Q: What does r2SCAN give for Nb₄C₃Si MAX phase?
A: The E_f is -0.66 eV/atom.

Task: estimate the PBE result for HfTi2Ta3N6 (Pmm2) (-1.5% uniaxial strain along [001]).
Answer: maximum distance from Ti to its first-shell neighbors 2.244 Å and average Poisson strain 0.488 %